Computed values

a free-standing (-111) film of 6 cation layers cut from monoclinic (P21/c) Hf0.5Zr0.5O2 (Hf and Zr in alternate planes, bare, doped with 1 Ti for Hf per 44 Å² cell, dopants in the second cation layer) was studied in one-shot HSE06 on r2SCAN+rVV10 orbitals and geometries (remark: the same calculation in r2SCAN+rVV10 missed its lab check), where its dopant segregation energy from the center of the film (negative when segregation is favored) equals 0.015 eV per Ti. Titanium-site tungsten in Al3Ti [I4/mmm] (Al3Ti-type structure) was studied in r2SCAN + defect scattering theory (remark: not checked against measurements), where its Δρ0,avg/c in the dilute limit equals 11.8 μΩ cm per at.%, its dilute-limit defect resistivity per at.% for current along a equals 10.7 μΩ cm per at.% and its specific residual resistivity along the c axis (dilute limit) equals 14.2 μΩ cm per at.%. A Zn atom (bonded to 4 O; 3.83 Å from the defect) at an O vacancy holding one H (charge +1; as H on metal; the missing O was bonded to 1 In, 1 Ga and 2 Zn; nearest metals Ga at 1.7 Å, Zn at 2.1 Å, Zn at 2.3 Å, In at 2.8 Å and Ga at 3.5 Å) in amorphous In-Ga-Zn oxide (In:Ga:Zn = 1:3:2) was studied in r2SCAN (remark: such values missed their lab check; a learned potential made the glass), where its QCC C_Q for Zn-67 equals 25.3 MHz and its quadrupole asymmetry parameter η equals 0.47. the gas-phase dissociative electron attachment e⁻ + Ga(NEt2) → Ga + NEt2⁻ was studied in ωB97M-V//ωB97X-D3(BJ) (remark: not checked against measurements), where its 0 K thermochemical threshold energy equals 2.38 eV. polar orthorhombic (Pca21) Hf0.5Zr0.5O2 with Ce on 6.25% of the cation sites ((001) film at -1% biaxial strain, one quasi-random Hf15Zr15Ce2O64 cell) was studied in r2SCAN+rVV10, where its mean Bader net atomic charge on cerium equals 2.41 e, its mean Bader net atomic charge on hafnium equals 2.73 e, its mean Bader net atomic charge on zirconium equals 2.69 e and its mean Bader net atomic charge on oxygen equals -1.35 e. A surface Al atom (bonded to 3 N, and to S of the adsorbate; level with the adsorbate-free surface's top heavy atom; Al-N 1.85 to 1.91 Å, Al-adsorbate S 2.39 Å) beside reacted EtSH (split into C2H5S (on Al) and H (on N)) on clean (10-10)-oriented AlN surface (1.08 nm⁻² coverage) was studied in PBEsol ΔSCF on r2SCAN+rVV10 geometries (remark: its lab check passed, but had no case like this; other products may be lower), where its Al 2p3/2 BE shift from the substrate signal equals 0.85 eV. an isolated neutral Br–Mo atom pair (lowest state identified, spin-unrestricted SCF) was studied in scalar-relativistic PBE0 (remark: unlike r2SCAN's), where its excess of α over β electrons at an interatomic distance of 0.3 Å equals 1 and its excess of α over β electrons at an interatomic distance of 1.5 Å equals 3. the gas-phase reaction SnMe3(NMe2) → SnHMe3 + MeN=CH2 was studied in PBE0-D3(BJ) (remark: not checked against measurements), where its ΔH‡_298K for a single step equals 245.6 kJ mol⁻¹ and its Δ‡S (one step, 298 K, 1 bar) equals -7 J/(mol K). Within r2SCAN on r2SCAN+rVV10 geometries, the reaction Ta-O + H2 → Ta-H + H-O of one molecule with one Ta-O bond in amorphous Ta2O5 network (single typical site: bond length 1.95 Å, Ta under attack with 6 O neighbors, departing O with 2 Ta neighbors and a bond angle of 145°) (remark: barely checked against measurements; a learned potential made the glass; other bonds change too; probably about 0.2 eV too low, to judge by coupled cluster on molecules; the search is unsure in glasses with a metal; reducing the cations instead may be far more favourable; the attacked bond doesn't fully break; a higher saddle may lie on the way; the search may have missed a lower form) is found to have an ETS (vs. free gas + empty glass) of 1.60 eV and an activation energy relative to the molecule's lowest-energy state next to the bond of 0.69 eV. Within ωB97M-V/SMD//B3LYP-D4, the third transition state in the aqueous cleavage of the Si-N bond of SiF3-NHSiH3 (a cluster model of silicon nitride) by HF with H3PO4 (3 further explicit waters, etchant at 1 mol/L, its parts already together, associative path; at this point: Si-O forms) is found to have a Si-N WBO (bond to leaving group) of 0.47, a partial charge on the central Si from IAO population analysis of 2.05 e, a q_IAO(leaving N) of -0.95 e and a Wiberg bond index of the forming Si–O bond of 0.05. Within optB88-vdW//r2SCAN+rVV10, the reaction [C2H5O]* + Hf(MeCp)2Me(OMe) → Me* + [C2H5O]Hf(MeCp)2(OMe) (Hf(MeCp)2Me(OMe) = methoxo(methyl)bis(methylcyclopentadienyl)hafnium) at a full inhibitor layer of ethanol (bound by EtOH → C2H5O* + ½ H2; 5.7 per nm²), less one molecule per cell, on bare Ru(0001) surface (surface cell area 1.57 nm²) (remark: not checked against measurements; the separated products may be too high) is found to have an E(separated products) − E(separated reactants) of 0.41 eV. The reaction Si-CH3 + HCl → Si-Cl + CH4 of one molecule with one Si-CH3 bond in Si27C18O45H54 model of organosilicate glass (SiCOH) with a methyl-to-silicon ratio of 2:3 (at one 1.83 Å Si–C linkage selected for a low-energy saddle point, target Si bonded to 3 O and 1 C, leaving C to 3 H and 1 Si, with Si–C–X angles of 111°, 111° and 111°) was studied in PBE0-D3(BJ) on r2SCAN+rVV10 geometries (remark: the same calculation in r2SCAN+rVV10 missed its lab check on reaction energies; the glass is a bond-switching model), where its reaction energy (relative to the gas-phase molecule and pristine glass, by-product in the gas phase, negative if exothermic) equals -0.89 eV. Within HSE06 on r2SCAN geometries, an H atom (neighbours Zn at 1.72 Å (which has 4 O), In at 1.96 Å (5 O); nearest O at 2.58 and 2.58 Å) at an O vacancy holding one H (charge +1; as H on metal; the missing O was bonded to 2 Ga and 1 Zn; nearest metals Ga at 1.8 Å, Ga at 2.0 Å, Zn at 2.7 Å, Zn at 2.9 Å and Zn at 3.2 Å) in amorphous InGaZnO4 quenched at 3 K/ps (remark: such values missed their lab check, which had only other elements; a learned potential made the glass) is found to have a quadrupolar coupling C_Q(²H) of 0.037 MHz and a quadrupole asymmetry parameter η of 0.62. Within r2SCAN-D4//PBE0-D3(BJ), the gas-phase reaction RuCpEt(CO)2 + H2O → RuCp(OH)(CO)2 + C2H6 (remark: not checked against measurements) is found to have a heat of reaction at 298 K (ΔH, negative if exothermic) of 14.1 kJ mol⁻¹. the gas-phase dissociative electron attachment e⁻ + ZnMeEt → ZnMe + C2H5⁻ was studied in PBE0-D3(BJ)//ωB97X-D3(BJ) (remark: not checked against measurements), where its 0 K thermochemical threshold energy equals 3.13 eV. Within CCSD(T)//ωB97X-D3(BJ), the gas-phase dissociative ionization e⁻ + AsH2(SiMe3) → AsH2⁺ + SiMe3 + 2 e⁻ (remark: not checked against measurements) is found to have a 0 K thermochemical threshold energy of 12.27 eV. Within HSE06, a threefold-coordinated N with a dangling bond (bonded to three Ga) near the Al2O3/GaN(0001) interface (1.1 Å into the GaN from interface 2, the N face, (000-1), of GaN against Al2O3, total charge 0, reaction: N• + H2 → N-H + H) (remark: one path at one site in one model; the released atom ends up bonded, not free; not checked against measurements) is found to have a FS energy referenced to the separated reactants, neutral dangling bond and gas-phase H2 of -0.16 eV and a reaction energy from isolated reactants to isolated products of -0.32 eV. Within PBEsol (partly with r2SCAN force constants) + T-matrix and Boltzmann transport, O on C's site in 4H-SiC [P63mc] (4H polytype, hexagonal (h) C site, charge +2, no free-carrier scattering, 1e20 defects/cm³) (remark: the same calculation in r2SCAN missed its lab check on dopants that give free carriers; the defect's scattering is probably a little low) is found to have an average phonon-defect scattering rate at 2 THz due to force-constant changes only of 0.15 ns⁻¹, an average phonon-defect scattering rate at 3 THz due to force-constant changes only of 0.94 ns⁻¹, an average phonon-defect scattering rate at 4 THz due to force-constant changes only of 4.5 ns⁻¹, an average phonon-defect scattering rate at 6 THz due to force-constant changes only of 150 ns⁻¹, an average phonon-defect scattering rate at 8 THz due to force-constant changes only of 67 ns⁻¹ and an average phonon-defect scattering rate at 12 THz due to force-constant changes only of 100 ns⁻¹. tetragonal (P42/nmc) Hf0.5Zr0.5O2 doped with 18.8 at.% Ti (cation basis) (fully relaxed, single Hf13Zr13Ti6O64 SQS) was studied in LDA (remark: the same calculation in r2SCAN+rVV10 missed its lab check; the tetragonal cell is distorted, and is tetragonal only on average), where its energy difference from the polar Pca2_1 phase, E − E(Pca2_1) equals 18.4 meV per formula unit. Within r2SCAN with HSE06 band edges, oxygen-site boron in m-HfO2 (4e site, 3×Hf + 1×O coordination, d_avg = 2.19 Å, optimal growth limit for incorporation, with μ_B − μ_B(elemental) = -1.57 eV and μ_O − μ_O(elemental) = -5.67 eV) (remark: an unsure finite-size correction; not checked against measurements) is found to have a formation energy at the VBM for charge state +5 of -12.19 eV and a ΔHf (EF = E_VBM + Eg/2) of 2.02 eV. The reaction Ru(tmm)(CO)3 → Ru(tmm)(CO)2* + CO* (Ru(tmm)(CO)3 = tricarbonyl(trimethylenemethane)ruthenium) at a full inhibitor layer of thiophene (bound by thiophene → C4H3S* + ½ H2; 3.9 per nm²) on clean TiN (100) facet (surface cell area 1.78 nm²) was studied in optB88-vdW//r2SCAN+rVV10 (remark: not checked against measurements; from a constrained structure, not a true saddle; its electronic state is in doubt; the top may be a constrained point on the way into the layer), where its ΔE‡ relative to the separated reactants equals 0.94 eV, its activation energy Ea referenced to the adsorbed state equals 1.80 eV and its TS energy on the inhibited surface relative to that on the uninhibited surface, each at its best site equals 1.51 eV. TiSi2-type TiGe2 (cell axes in order of increasing length a, b, c) was studied in RPBE + Boltzmann transport (remark: the same calculation in r2SCAN missed its lab check), where its a-axis electron mean free path at 295 K, ρλ/ρph equals 8.74 nm, its EMFP at 295 K, ∥ b (ρλ product / phonon-limited resistivity) equals 8.53 nm, its EMFP at 295 K, ∥ c (ρλ product / phonon-limited resistivity) equals 10.1 nm, its a-axis electron mean free path at 295 K (current-weighted average) equals 9.55 nm, its current-weighted electron MFP along b at 295 K equals 9.48 nm and its λe along c (current-weighted, T = 295 K) equals 11.1 nm. Within ωB97X-D3(BJ), gaseous B(OMe)⁺ (doublet, cation of: methoxoboron) is found to have a q_Hirshfeld(B) of 0.67 e, a Hirshfeld charge of the OMe group of 0.33 e, a B Hirshfeld spin population of 0.99 and an integrated spin density on the MeO moiety (Hirshfeld partitioning) of 0.01. gaseous TaCl4(OMe)⁻ (doublet, anion of: tetrachloro(methoxo)tantalum) was studied in ωB97X-D3(BJ), where its length of the shortest bond between central Ta and ligand Cl equals 2.360 Å, its largest Ta–Cl separation between centre and ligand equals 2.436 Å, its d(Ta–O) equals 1.869 Å, its smallest Cl–Ta–Cl bond angle equals 89 deg, its largest Cl–Ta–Cl bond angle equals 179 deg and its min ∠Cl-Ta-O equals 88 deg. Within ωB97M-V//ωB97X-D3(BJ), the dissociation of gaseous SiH3(OAc) into SiH3 and OAc (remark: not checked against measurements) is found to have a D_0 of 4.95 eV. Within transition-state theory on r2SCAN+rVV10, the reaction O-H* + MoO2Cl2 → O-MoO2Cl* + HCl at a full inhibitor layer of bis(dimethylamino)dimethylsilane (bound by SiMe2(NMe2)2 + H* → SiC4H12N* + C2H7N; 0.7 per nm²) on SiOCH, modeled as methylated amorphous SiO2 with 2.8 Si-CH3 and 1.4 OH per nm² (1.45 nm² slab cell, gas phase at 10 Pa) (remark: not checked against measurements; one patch of a glass that a learned potential made; the slab may have a lower form; with estimated vibrations) is found to have an activation energy of the reaction from the adsorbed state, from the local Arrhenius slope at 400 °C of 1.01 eV, a log₁₀ of the Arrhenius prefactor for the surface reaction starting from the adsorbed state, in s⁻¹, at 400 °C of 12.5, a lg(k/s⁻¹) for the reaction starting from the adsorbed state, 400 °C of 5.0, a log10 kr (reverse reaction, kr in s⁻¹) at 400 °C of 8.8, an Arrhenius activation energy for desorption of the gaseous product at 400 °C of 0.26 eV and a log10(ν_des / s⁻¹) of the gaseous product at 400 °C of 14.9. Within detailed balance with unit sticking on rev-vdW-DF2, SiF3CH3* on Si-terminated TaSi2(10-12) (remark: this method missed its lab check on binding energies) is found to have a base-10 logarithm of the desorption rate constant in s⁻¹ at 200 °C of 12.6, a base-10 logarithm of the desorption rate constant in s⁻¹ at 300 °C of 13.0 and a base-10 logarithm of the desorption rate constant in s⁻¹ at 400 °C of 13.2. The reaction MoCl5 → MoCl4* + Cl* at a full inhibitor layer of trimethylamine (bound by NMe3 → C3H8N* + ½ H2; 3.4 per nm²) on bare W(110) surface (surface cell area 1.48 nm²) was studied in r2SCAN+rVV10, where its Bader charge of the reacting W atom at the transition state equals 0.21 e, its Bader charge of the reacting Mo atom at the transition state equals 1.15 e and its Bader charge of the reacting Cl atom at the transition state equals -0.67 e. Within r2SCAN+rVV10//rev-vdW-DF2, RuCl(CO)_ad → RuCl_ad + CO_ad on C-precovered RuAl(100) (Al-term., 5.6 C_ad/nm²) (supercell area of 1.07 nm²) (remark: this method puts whole depositions too far uphill; the surface itself rearranges; the layer rearranges into a higher form than its reference, and a lower one may exist) is found to have a ΔEr (each adsorbed species calculated separately) of 0.16 eV. Within PBEsol, randomly placed Al atoms on Ir sites in IrAl [Pm-3m] (6.1 defects per 100 lattice sites, i.e. 12% of the Ir sublattice) is found to have a smallest nearest-neighbour separation between iridium atoms of 2.96 Å, a shortest Ir–Al distance of 2.51 Å and a smallest nearest-neighbour separation between aluminum atoms of 2.60 Å. Within r2SCAN+rVV10, the reaction F* + H* → HF(g) (recombinative desorption) at the two atoms of one dimer (Si-F and Ge-H) on otherwise clean Si(001)-2×1 (cell area 2.36 nm²) (remark: not checked against measurements) is found to have an energy of reaction including desorption of the gaseous product of 2.66 eV, a reaction energy (to the adsorbed products, before desorption) of 2.33 eV and an E_des of the gas-phase product of 0.33 eV. Within r2SCAN+rVV10, a free-standing (100) slab of polar orthorhombic (Pca21) ZrO2 with 2 cation layers (polar direction c, at the film's own equilibrium in-plane lattice, areas of the bulk-truncated cell, no surface passivation) (remark: not checked against measurements) is found to have an energy of the parent bulk crystal relative to the bulk monoclinic (P21/c) phase of 34.8 meV per cation.